First-principles data

Si(111), with one Cl on each top Si atom, recoil ejection of SiCl from the surface, kick 50° from the outward normal at a random open azimuth to the group SiCl as a whole, which has 3 Si-Si bonds to the surface and whose Si lies 2.06 Å below the highest atom, 1.15 nm² cell at 0 K by r²SCAN -> mean length of its Si-Si bonds to the surface (before the kick) 2.35 Å, Si-Cl bond length within the group (before the kick) 2.06 Å, pre-recoil total Bader charge of the fragment 0.04 e